Computed values

[HISS] TiWO5 (010) surface in Cm, 7.6 Å film: calculated minimum vertical band gap = 4.755 eV
[vdW-DF-cx] TlF3 in Pnma, (010) surface, 10.6 Å film: calculated minimum vertical band gap = 1.817 eV
[GW (G₀W₀@r2SCAN)] ordered TlBr0.8I0.2 in C2/m: calculated minimum vertical band gap = 3.491 eV
[HISS] Na2PdSe2 in Cmc2_1: calculated minimum vertical band gap = 2.618 eV
[PBEsol] KLiS (11-20) surface in P6_3/mmc, 8.3 Å film: calculated minimum vertical band gap = 2.445 eV
[HSE06+D3] InGa3Se4 in Cm, sheet, 1 layer: calculated minimum vertical band gap = 2.747 eV
[SOGGA] Na2TlPS4 in I-42m, (100) surface, 14.1 Å film: calculated minimum vertical band gap = 2.458 eV
[HSE06] GeI2 in P-3m1: calculated minimum vertical band gap = 2.626 eV
[sX-LDA] TeS2 in C2, nanosheet, 4 layers: calculated minimum vertical band gap = 2.175 eV
[r2SCAN+D3(BJ)] ZrPt2S2Se4 in Cm: calculated minimum vertical band gap = 0.991 eV
[HSE06] YSc2In2N5 (110) surface in I4/mmm, 7.0 Å film: calculated minimum vertical band gap = 1.278 eV
[HSE06] Cs2Li3At5 in C2/m, (010) surface, 7.2 Å film: calculated minimum vertical band gap = 3.638 eV